Calculations on YNiB4 in I4/mmm (r2SCAN structure) with PBEsol + Boltzmann transport with a constant mean free path (remark: the same calculation in r2SCAN missed its lab check) yield an apparent carrier density from the size of the mean Hall coefficient at 295 K of 1.34 ×10²² cm⁻³ and a Hall mobility at 295 K per nm of mean free path of 2.06 cm²/(V s).

Calculations on WGe2 in Pnma (r2SCAN structure, axes b < a < c) with r2SCAN + Boltzmann transport with a constant mean free path (remark: this method missed its lab check; the bands' parts of the mean Hall coefficient nearly cancel, so unequal scattering could change even its sign) yield an apparent carrier density from the size of the mean Hall coefficient at 295 K of 0.767 ×10²² cm⁻³ and a Hall mobility at 295 K per nm of mean free path of 1.13 cm²/(V s).

Calculations on Hf3Cu4Ge2 in P-62m (cell and coordinates from the r²SCAN meta-GGA) with LAK + Boltzmann transport with a constant mean free path (remark: the same calculation in r2SCAN missed its lab check) yield an apparent carrier density from the size of the mean Hall coefficient at 295 K of 3.17 ×10²² cm⁻³ and a Hall mobility at 295 K per nm of mean free path of 0.699 cm²/(V s).

With r2SCAN + SOC + Boltzmann transport with a constant mean free path, we obtain for IrGe4 in P3121 (cell and coordinates from the r²SCAN meta-GGA) (remark: the same calculation in r2SCAN missed its lab check; so anisotropic that a polycrystal's value can lie far from the mean) an apparent carrier density from the size of the mean Hall coefficient at 295 K of 0.322 ×10²² cm⁻³ and a Hall mobility at 295 K per nm of mean free path of 4.37 cm²/(V s).